We ran rev-vdW-DF2 on the reaction cyclo[C(O)CCHCHCHCH]* + O* → cyclo[C(O)CCCHCHCH]* + OH* on Ir(100) (remark: not checked against measurements) and found that its ΔE$_{rxn}$ (species adsorbed separately) is -0.09 eV.
We ran TASK on r²SCAN+rVV10 geometries on 2H-MoTe$_2$ (P63/mmc) with 12.5% of the Mo atoms replaced by Ta (1.6×10²¹ cm⁻³) (bulk layered host at its undoped r2SCAN+rVV10 lattice constants, regularly spaced neutral dopants, without spin-orbit effects) (remark: not checked against measurements) and found that its exchange splitting of the valence band maximum (minority minus majority spin) is 0.066 eV.
When zinc blende AlN co-doped with 16.7% Sr and 16.7% Hf on the cation sites (0 GPa, Al$_{32}$Sr$_8$Hf$_8$N$_{48}$ quasirandom supercell, single configuration) is calculated with HSE06 on r²SCAN+rVV10 geometries (remark: this method missed its lab check), the calculated band gap (counting any defect levels) is 2.91 eV.
When Bi on B's site in cubic BAs (F-43m) (in its lowest form at each charge) is calculated with hybrid DFT (HSE06) (remark: not checked against measurements), the ΔV$_{rel}$ (q = +1, E$_F$ = E$_V$) is 28.5 Å³, the relaxation volume of the defect with charge +1, electron chemical potential at the CBM is 27.4 Å³, the linear strain dependence of the formation energy under in-plane biaxial tension on (001), defect charge +1, Fermi level pinned at the valence band edge is -395 meV/% and the slope of defect formation energy vs. tensile strain, uniaxial stress along [110], charge +1, Fermi level at the valence band edge is -194 meV/%.
We ran LAK on r²SCAN geometries on an O atom (bonded to 2 In, 1 Ga and 1 Zn; 2.85 Å from the defect) at an O vacancy holding two H (charge 0; as two H on metals; the missing O was bonded to 2 In and 2 Zn; nearest metals In at 2.0 Å, Zn at 2.1 Å, Zn at 2.2 Å, In at 2.9 Å and Ga at 3.1 Å) in amorphous mixed oxide of indium, gallium and zinc in the atomic proportions 1:1:4 (remark: such values missed their lab check; a learned potential made the glass) and found that its C_Q(¹⁷O) is -1.61 MHz.
We ran ωB97M-V//r²SCAN+rVV10 on the reaction O-W(NtBu)2(NMe2)* + OH → O-W(NtBu)2(OH)* + NMe2 (ligand's substitution by a radical; following O-H* + W(NtBu)2(NMe2)2 → O-W(NtBu)2(NMe2)* + HNMe2; the grafted W is bonded to one O of the surface) on hydroxylated α-cristobalite SiO$_2$(101) with 4.9 single silanols per nm² (cell cross-section 1.63 nm² parallel to the surface) (remark: not checked against measurements; the surface has already gained unpaired spins) and found that its binding energy before reaction (negative if bound) is -1.78 eV.
When the gas-phase reaction HfCpCl3 + SiF(OSiH3)3 → HfCpCl2F + SiCl(OSiH3)3 (second reactant: a molecular model of a fluoride; surface modeled: silica) is calculated with ωB97M-V//ωB97X-D3(BJ) (remark: not checked against measurements), the Δ$_r$G(100 °C, 1 bar) is 31.1 kJ mol⁻¹, the Δ$_r$G(200 °C, 1 bar) is 30.9 kJ mol⁻¹, the Δ$_r$G(300 °C, 1 bar) is 30.7 kJ mol⁻¹ and the Δ$_r$G(400 °C, 1 bar) is 30.5 kJ mol⁻¹.
When gaseous AlMe2(hmds) (name: (bis(trimethylsilyl)amido)dimethylaluminium) is calculated with G0W0@ωB97X-D3(BJ)//ωB97X-D3(BJ) (remark: not checked against measurements), the binding energy of occupied level 2 counted down from the HOMO, degenerate levels counted once is 10.1 eV, the binding energy of occupied level 3 counted down from the HOMO, degenerate levels counted once is 10.1 eV, the binding energy of occupied level 4 counted down from the HOMO, degenerate levels counted once is 10.7 eV, the binding energy of occupied level 5 counted down from the HOMO, degenerate levels counted once is 11.5 eV, the binding energy of occupied level 6 counted down from the HOMO, degenerate levels counted once is 11.8 eV and the binding energy of occupied level 7 counted down from the HOMO, degenerate levels counted once is 12.9 eV.
When CH$_3$NC* → CH$_2$NC* + H* on the Si/Ti-terminated C54-TiSi$_2$(131) surface (lattice parameters a < b < c) is calculated with rev-vdW-DF2 (remark: this method missed its lab check), the intrinsic activation energy of the surface step, from the adsorbed reactant is 0.84 eV.
When the splitting of surface-bound Al(CH$_3$)$_2$Cl into adsorbed Al(CH$_3$)$_2$ and one chlorine adatom on the aluminum-terminated (110) face of Al$_3$Ta precovered with 8.6 carbon atoms per square nanometer (1.4 nm² of surface per periodic cell) is calculated with optB88-vdW//rev-vdW-DF2 (remark: the same calculation in rev-vdW-DF2 missed its lab check on clean surfaces' barriers; the layer has a lower arrangement that the search missed; the surface itself rearranges; may include a further rebuilding of the surface; further bonds break past the saddle), the apparent activation barrier, referenced to the gas-phase reactant is -2.52 eV.
When wurtzite ZnO with Be on 8.33% of the cation sites ((0001) film at +3% biaxial strain, one quasi-random Zn44Be4O48 cell, single domain) is calculated with DFT (PBEsol) (remark: not checked against measurements), the e$_{33}$ is 1.69 C m⁻², the e$_{31}$ is -0.37 C m⁻², the e$_{15}$ is -0.36 C m⁻² and the clamped-film piezoelectric coefficient e$_{31}$,f is -1.34 C m⁻².
We ran HSE06-D3(BJ)//r²SCAN+rVV10 on the etch step (*N)2(*NH)SiF + HF(g) → (*N)2SiF2···*NH2 (HF adding across the Si-N back bond (to *NH); biaxially strained by -2%) on β-Si$_3$N$_4$(0001) with 6.0 × 10¹⁴ NH$_2$/cm² and 6.0 × 10¹⁴ NH/cm² (computational cell spanning 1.44 nm² in the surface plane) (remark: not checked against measurements) and found that its binding energy of the reactant to the surface (negative if bound) is -0.71 eV.
We ran ωB97M-V/SMD//B3LYP-D4 on the wet chemical oxidation of the Ge-Si bond in SiGe (cluster model GeH(OH)$_2$-SiH$_3$) by ClO⁻ in water (3 additional explicit water molecules, 1 M etchant, stepwise oxidation) (remark: this method missed its lab check; only the oxidant's O transfer was searched, and its Cl transfer may be much faster; ωB97M-V's barriers for Ge and SiGe are far above those from measured etch rates) and found that its gas-phase electronic contribution to ΔG‡ at 25 °C is -95.5 kJ mol⁻¹, its implicit-solvent correction to the activation free energy at 25 °C is 69.1 kJ mol⁻¹, its ZPE part of the Gibbs barrier (25 °C) is 16.4 kJ mol⁻¹, its ΔH‡_thermal (25 °C, excl. ZPE) is -5.4 kJ mol⁻¹ and its entropic component of the activation free energy (−TΔS, 25 °C) is 65.8 kJ mol⁻¹.
We ran PBEsol + harmonic transition-state theory on rescaled r²SCAN geometries and vibrations on Cl migration by the interstitial mechanism in Ni2Al3 (P-3m1) (in the fastest direction, within the (001) plane) (remark: not checked against measurements; the lowest interstitial has a host atom off its site, which may take a high barrier to reach; in the undisturbed crystal it would dissolve less, bind to vacancies much more strongly and perhaps move faster; the barrier for three-dimensional diffusion is at rougher settings; one hop wasn't confirmed by a DFT saddle, so a barrier may be higher; reaching this path from the most stable site may cost more) and found that its log₁₀[D(100 °C)/(m² s⁻¹)] is -18.8, its log₁₀[D(400 °C)/(m² s⁻¹)] is -13.6, its log₁₀[D(800 °C)/(m² s⁻¹)] is -11.2, its activation energy for diffusion from the Arrhenius slope at 400 °C is 0.87 eV and its base-10 logarithm of the Arrhenius prefactor for diffusion in m²/s at 400 °C is -7.1.
We ran DFT (r2SCAN) on an O atom (bonded to 3 In and 1 Zn; 3.09 Å from the defect) at an O vacancy holding two H (charge +2; as one H on metal and a hydroxyl; the missing O was bonded to 1 In and 2 Ga; nearest metals Ga at 1.9 Å, In at 2.1 Å, Ga at 2.5 Å, In at 3.1 Å and Ga at 3.5 Å) in amorphous mixed oxide of indium, gallium and zinc in the atomic proportions 2:3:1 (remark: not checked against measurements; a learned potential made the glass; without the cell's charged background, about 0.2 eV higher per unit of positive charge; with the core hole its sign may differ) and found that its initial-state contribution to the O 1s binding energy shift from the average over O atoms in the defect-free film is 0.23 eV and its ΔE$_B$(O 1s, initial state) with respect to the same site in the defect-free cell is 0.13 eV.
We ran HSE06 on r²SCAN+rVV10 geometries on a rocksalt-structured MgO/ZnO superlattice with (110) interfaces (3/1 cation-layer stacking, stress-free) (remark: not checked against measurements) and found that its energy with respect to 0.75 rock-salt MgO + 0.25 wurtzite ZnO is 61.9 meV per formula unit.
When ordered Te-for-N substitution (1 per 8 N sites) in AlN (P6$_3$mc) (WZ structure, P3m1 Al$_8$N$_7$Te cell, charge state q = 0, tension ∥ [0001], other σ$_{ij}$ = 0) is calculated with DFT (r2SCAN) (remark: the structure may change to another form before the highest stress), the relative change in volume ΔV/V$_0$ under 19.6% tensile strain is 15.7 %, the relative change in volume ΔV/V$_0$ under 20% tensile strain is 16.1 %, the relative change in volume ΔV/V$_0$ under 20.6% tensile strain is 16.7 %, the relative change in volume ΔV/V$_0$ under 21.2% tensile strain is 17.3 % and the relative change in volume ΔV/V$_0$ under 22.5% tensile strain is 18.7 %.
When the reaction Ga(C2H5)3(g) → Ga(C2H5)2* + C2H5* (dissociative adsorption) at the two atoms of one dimer (bare As and bare As) on clean AlAs(001)-c(4×4)β (the dimer is the middle one of its block, 1.28 nm² cell) is calculated with r²SCAN+rVV10, the zero-point vibrational energy (ZPVE) correction to the barrier height, measured from the adsorbed state is -0.02 eV, the ΔZPE of the transition state relative to the separated reactants is -0.02 eV and the ΔZPE_ads before reaction is 0.00 eV.
When an O atom (neighbours In at 2.11 Å (which has 5 O), In at 2.11 Å (4 O), In at 2.13 Å (6 O), Zn at 2.23 Å (3 O); 2.64 Å from the defect) at an O vacancy with one H 2.9 Å away (charge 0; as H on metal; the missing O was bonded to 3 In and 1 Zn; the metals nearest to the vacant site are In at 2.1 Å, In at 2.2 Å, Zn at 2.3 Å, In at 2.3 Å and In at 3.6 Å) in amorphous In-Ga-Zn oxide (In:Ga:Zn = 4:1:1) is calculated with DFT (r2SCAN) (remark: not checked against measurements; a learned potential made the glass; it may ionize in a larger cell; this form is never the stable one in HSE06), the ¹⁷O Fermi contact term is -82.0 MHz, the oxygen-17 principal hyperfine parameter A of smallest magnitude is -75.0 MHz, the intermediate-magnitude principal component of the oxygen-17 hyperfine interaction is -76.0 MHz and the oxygen-17 principal hyperfine parameter A of largest magnitude is -97.0 MHz.
When the band of the Hf-O stretch of O bonded to Hf and three La (mixed with the La-O stretch of O bonded to Hf and three La; one mode per cell) at the reacting site before the step O-H* + O-HfCl3* → (O)2HfCl2* + HCl (earlier: HfCl4 binds at O-H and loses Cl as HCl) on hydroxylated h-La$_2$O$_3$(0001) (10.0 OH nm⁻²) (cell covering 1.2 square nanometres) is calculated with rev-vdW-DF2 (remark: one of several forms of this termination), the average length of the stretching bonds is 1.964 Å.
When a free-standing (001) film of 10 cation layers cut from rutile (P42/mnm) SnO2 (with 1 HF taken up on each face per 23 Å² cell) is calculated with r²SCAN+rVV10 (remark: not checked against measurements; sensitive to the arrangement of H), the mean bond length of F bound to 1 cation (at the face with the lower vacuum level) is 1.91 Å, the mean Bader charge of F bound to 1 cation (at the face with the lower vacuum level) is -0.70 e, the mean M–(μ_2-O) bond distance on the face with the lower vacuum energy level is 1.97 Å, the average Bader charge of 2-fold cation-coordinated oxygen at the lower-vacuum-level surface is -1.24 e, the average bond length of OH bonded to 2 cations on the surface with the lower vacuum level is 2.11 Å and the mean net charge per OH from Bader analysis (bound to 2 cations, lower-vacuum-level face) is -0.63 e.
We ran r²SCAN+rVV10 on the reaction Si-CH3 + HBr → Si-Br + CH4 of one molecule with one Si-CH3 bond in methylated silica glass (SiCOH) with three Si atoms per methyl group (simulation cell Si$_{30}$C$_{10}$O$_{55}$H$_{30}$) (one bond selected for low E$_{product}$, r = 1.84 Å, θ(Si–C–X) = 111°/111°/111°, nearest neighbors of attacked Si: 3 O and 1 C, of leaving C: 3 H and 1 Si) (remark: barely checked against measurements; the glass is a bond-switching model; probably about 0.2 eV too low, to judge by coupled cluster on molecules) and found that its E$_{TS}$ (vs. free gas + empty glass) is 1.60 eV and its activation energy E$_a$ from the lowest-energy pre-reaction state at the bond is 2.05 eV.
When N_Si near the Si$_4$O$_5$N$_2$/Si(001) interface (at a depth of 3.9 Å in the Si from interface 1) is calculated with HISS (remark: one site in one model; the same calculation in HSE06 missed its lab check), the (+1/0) charge transition level above the Si VBM is 0.29 eV and the (0/-1) charge transition level above the Si VBM is 1.24 eV.
When the recoil ejection of HfCl from the surface of m-HfO$_2$($\bar{1}$11) surface, modified from bare by replacing O with 2 Cl (0.8 nm⁻²) (outward-normal kick to the whole HfCl group incl. shared ligands, 6 Hf-O and 1 Cl-Hf bonds to the surface, Hf 2.45 Å below the highest atom, 1.31 nm² cell, 0 K) is calculated with r²SCAN molecular dynamics (remark: not checked against measurements), the estimated kinetic energy of outward center-of-mass motion of escaped HfClO$_2$ for a recoil of 30.68 eV is 11.46 eV.
When a C atom (in C2H7NSi; bonded to 3 H and N; one of 2 alike) of the adsorbed product of the step O-H* + O-SiH(NMe2)2* → (O)2SiH(NMe2)* + HNMe2 (earlier: SiH(NMe2)3 binds at O-H and loses NMe2 as HNMe2) on hydroxylated α-Al2O3(0001), with 15.3 bridging OH per nm² (coverage 0.73 per nm²) is calculated with HSE06 ΔSCF on r²SCAN+rVV10 geometries (remark: its lab check passed, but had no case like this; the product may have lower forms), the C 1s core-level binding energy (CLBE, from the surface's pre-adsorption vacuum level, aligned to one measured peak) is 289.77 eV.
When zinc blende AlN with Sr on 12.5% of the cation sites and Sn on 12.5% of the cation sites (stress-free, one quasi-random Al36Sr6Sn6N48 cell) is calculated with DFT-LDA (remark: not checked against measurements), the E − E$_{wz}$ is 37.3 meV per formula unit.
When the gas-phase dissociative electron attachment e⁻ + RuCpEt → RuEt⁻ + Cp is calculated with CCSD(T)//ωB97X-D3(BJ) (remark: not checked against measurements; some of this molecule's thresholds have a large triples correction), the thermochemical reaction threshold ΔE(0 K) is 3.78 eV.
When ZnF2 adsorbed on Pt(111) is calculated with rev-vdW-DF2, the minimum adsorbate–surface Zn–Pt distance is 2.61 Å, the minimum adsorbate–surface F–Pt distance is 2.16 Å and the longest Zn-F bond length in the adsorbate is 1.97 Å.
We ran r²SCAN on HSE06 geometries on a $\mathrm{Ru_{Ti}}$ center in antiferrodistortive SrTiO$_3$ (charge +2, spin 1, about C1 symmetry, nucleus: O with 1 Ru at 1.87 Å, 1 Ti at 2.12 Å and 3 Sr at 2.71 to 2.81 Å, 1.87 Å from the atom with the most spin) (remark: some of the distortion may be the host's own; the sign means little, as η is near 1) and found that its quadrupolar coupling constant χ of oxygen-17 is 2.89 MHz.
We ran DFT (r2SCAN) on interstitial H in amorphous In-Sn-Zn oxide (In:Sn:Zn = 3:1:2) (remark: a learned potential made the glass; the activation energy is too high, to judge by measurements on In-Ga-Zn oxides) and found that its sample-to-sample standard deviation of the long-range migration barrier out of the deepest site, charge state +1 is 0.08 eV.
When the transition state of the gas-phase abstraction Zr(N(CH3)2)4 + H → Zr(CH3NCH2)(N(CH3)2)3 + H2 (doublet path) is calculated with ωB97X-D3(BJ), the imag. freq. (abs. value) is 1073 cm-1, the net charge of the first reactant fragment from Hirshfeld population analysis is 0.07 e and the integrated spin density on the atoms of reactant 1 is 0.48.
We ran HISS on a near-interfacial O vacancy in the am-Al$_2$O$_3$/ZnO(11$\bar{2}$0) heterostructure (0.6 Å into ZnO from interface 2, local environment 1 Al + 3 Zn) (remark: one site in one model; the same calculation in HSE06 missed its lab check) and found that its defect transition level (+2/0) above E$_V$ of ZnO is 3.16 eV.